We ran r2SCAN+U on jarosite-type H6NaO14S2V3 and found that its V magnetic moment is 1.56 μB.
When Eu2Ta2O7Cl2 (C2/m) is calculated with DFT-r2SCAN, the Eu magnetic moment is 6.00 μB and the Cl magnetic moment is -0.04 μB.
When strontium magnesium nickel oxide (SrMg30NiO32) (#123) is calculated with r2SCAN+U, the Ni magnetic moment is 1.69 μB.
When KPbMoF6 (P-31c) is calculated with r2SCAN+U, the Mo magnetic moment is 1.76 μB.
When rubidium neptunium iridium oxide (Rb2Np3IrO12) (#166) is calculated with DFT-r2SCAN, the Ir magnetic moment is -0.46 μB.
When actinium magnesium ruthenium oxide (Ac2MgRuO6) (#225) is calculated with DFT-r2SCAN, the Ru magnetic moment is 1.12 μB and the O magnetic moment is 0.07 μB.
We ran DFT-r2SCAN on CrCmPoO6 (P-31c) and found that its O magnetic moment is 0.00 μB.
We ran DFT-r2SCAN on CsO8S2Tc (#147) and found that its Tc magnetic moment is 1.23 μB.
We ran r2SCAN+U+rVV10 on MnScBr6 (C2/m) and found that its Mn magnetic moment is 4.08 μB and its Sc magnetic moment is 0.03 μB.
We ran DFT-r2SCAN on the Ni-Ir-Pt compound Ni4IrPt5 (#123) and found that its Ir magnetic moment is -0.10 μB.
When the Hf-Ni-Ir-Pt compound HfNiIrPt (#47) is calculated with DFT-r2SCAN, the Hf magnetic moment is -0.05 μB, the Ni magnetic moment is 0.55 μB, the Ir magnetic moment is 0.18 μB and the Pt magnetic moment is 0.11 μB.
We ran DFT-r2SCAN on RbBa2PuO6 (P21/c) and found that its Pu magnetic moment is 1.17 μB.
We ran DFT-r2SCAN on GdLa2Mg3PtRh2 (#38) and found that its Gd magnetic moment is 7.12 μB and its Rh magnetic moment is -0.04 μB.
When the Np-Fe-Al compound NpFe4Al8 (#139) is calculated with DFT-r2SCAN, the Np magnetic moment is 3.45 μB.
We ran DFT-r2SCAN on calcium iron platinum germanide (Ca2FePt4Ge3) (#115) and found that its Ca magnetic moment is -0.04 μB and its Fe magnetic moment is 3.15 μB.
When the Sr-La-Zn compound Sr4LaZn5 (#123) is calculated with DFT-r2SCAN, the La magnetic moment is 0.11 μB.
When protactinium hafnium selenide (PaHf2Se6) (#12) is calculated with r2SCAN+rVV10, the Pa magnetic moment is 0.68 μB.
When Bi3Cl4EuO4 (#25) is calculated with r2SCAN+rVV10, the Eu magnetic moment is 6.02 μB.
When MgIrCl6 (C2) is calculated with r2SCAN+rVV10, the Ir magnetic moment is 0.47 μB.
When thallium mercury uranium fluoride (TlHg2UF6) (#225) is calculated with r2SCAN+U, the U magnetic moment is 0.88 μB.
We ran DFT-r2SCAN on LiBa3Os2O9 (P63/mmc) and found that its Os magnetic moment is 0.63 μB.
When the Fe-Rh-Cu compound FeRhCu (#107) is calculated with DFT-r2SCAN, the Fe magnetic moment is 3.30 μB, the Rh magnetic moment is 0.79 μB and the Cu magnetic moment is 0.08 μB.
When CuH2C10O4F12 (#2) is calculated with r2SCAN+rVV10, the Cu magnetic moment is 0.66 μB.
When K2BaUF8 (I-4m2) is calculated with r2SCAN+U, the U magnetic moment is 1.71 μB.
When Ba4MnPa3O12 (Im-3m) is calculated with DFT-r2SCAN, the Mn magnetic moment is 4.27 μB and the Pa magnetic moment is 0.27 μB.
When MgO10P2V2 (#5) is calculated with r2SCAN+U, the V magnetic moment is 0.70 μB.
We ran DFT-r2SCAN on barium rhodium iridium antimonide (Ba2RhIr3Sb4) (#115) and found that its Rh magnetic moment is 0.37 μB.
We ran DFT-r2SCAN on the Sc-Co-Pt compound Sc8CoPt2 (#12) and found that its Co magnetic moment is -1.16 μB.
We ran r2SCAN+U+rVV10 on calcium iron chloride (Ca3FeCl8) (#21) and found that its Fe magnetic moment is 3.62 μB.
When the Co-Rh-Pd compound CoRhPd4 (#12) is calculated with DFT-r2SCAN, the Co magnetic moment is 2.30 μB and the Rh magnetic moment is 1.28 μB.
When C20H16CoN6O10 (#2) is calculated with r2SCAN+rVV10, the Co magnetic moment is 2.58 μB.
When the Ni-Ir-Ga compound Ni2IrGa (#123) is calculated with DFT-r2SCAN, the Ni magnetic moment is 0.50 μB and the Ir magnetic moment is 0.16 μB.